* antiperovskite MgCNi3, S_C defect, 1 in 8: DFT-PBE (remark: doubtful: it includes the strain energy of another functional's geometry) substitution energy -0.29 eV
* W3GeSi5 (space group Fmm2), Al substituting for Si (next to 3 Ge, 2 Si and 5 W), 1 in 15: DFT-PBEsol substitution energy 0.17 eV